formula; space group; case; theory; remark; theoretical energy gap [eV]
Na3Cl2I; P-6m2; -; GW (G0W0 from PBE); -; 4.63
ordered Sc0.5Al0.5N; P-6m2; -; GGA-PBEsol; -; 1.66
WSiC2; P3m1; P3m1 order with 38% unlike pairs; GGA-PBE; -; 0.00
RuCoSi4; R-3m; at 1.5 GPa; WC; -; 0.00
Al2ZrO5; Cmcm; +3% biaxial strain in the (001) plane; HSE03; -; 6.05
Zr2NbRu3Si3; Amm2; -; GGA-PBE; -; 0.00
MgZnGeSb2; P-6m2; at 0.5 GPa; r²SCAN; -; 0.00
Bi3Sb5; R3m; -; GGA-PBE; doubtful: the gap is so narrow that the bands may be crossed or inverted; 0.05
CsCdI2Br; Pmm2; -; HSE; -; 2.29
HfFe6Ge6; P6/mmm; spins ferromagnetic; GGA-PBE; -; 0.00
Re2S3Te; P3m1; on the lattice of W2S3Te; PBE+D3(BJ); -; 0.00
ST12 germanium; -; +2.4% uniaxial strain along [110], other dimensions held; GFN1-xTB (tight binding); -; 0.39
Rh2NiAgAl12; I4/mmm; -; GGA-PBE; -; 0.00
ordered Ga1.5Al1.5PN2; Cm; -; HSE06@PBE; -; 3.43
L11 PtCu; R-3m; -; revTPSS; -; 0.00
Sn4GeSi3; R3m; -1% biaxial strain in the (0001) plane; GGA-PBE; -; 0.00